Calculated properties

Crystal & Symmetry & System & Method & Remark & Total mass-weighted distortion ΔQ (0/-1) [amu^½ Å] & Maximum ionic displacement between the 0 and -1 charge states [angstrom] \\
\hline
monoclinic HfO₂ & P2₁/c, no. 14 & H–N defect pair (Hᵢ–Nᵢ), spin state with total moment 0 μB for defect charge 0 and 1 μB for defect charge -1 & DD-r2SCAN & one charge is never the lowest (negative U) & 3.98 & 0.45 \\